Calculated properties

Calculations on a Zn atom (with a share of the trapped electrons; neighbours O at 1.92 and 1.95 Å; nearest metal Ga at 2.40 Å; 4.44 Å from the defect) at an O vacancy holding one H (charge -1; as H on metal; the missing O was bonded to 2 Ga and 2 Zn; nearest metals Zn at 2.0 Å, Ga at 2.0 Å, Zn at 2.0 Å, Ga at 2.4 Å and Zn at 3.3 Å) in amorphous InGaZnO4 with r2SCAN (remark: not checked against measurements; a learned potential made the glass; metals trap two of the electrons, and in HSE06 such forms are almost never as stable as charge +1; without the cell's charged background, about 0.2 eV higher per unit of positive charge; with the core hole its sign may differ) yield an initial-state Zn 1s core-level binding energy shift relative to the Zn average in the defect-free film of 1.07 eV and an initial-state ΔBE(Zn 1s) vs. the same atom without the defect of 0.27 eV.